| Crystal | Symmetry | System | Theory | Remark | Net spin on all the La atoms [electrons] | Net spin on all the O atoms [electrons] |
|---|---|---|---|---|---|---|
| hexagonal lanthanum oxide | P-3m1, trigonal | complex formed by the O self-interstitial and the O self-interstitial, charge state -1, total spin 1/2, approximate point group C1 | r2SCAN on HSE06 geometries | this charge is never the stable one | -0.01 | 1.01 |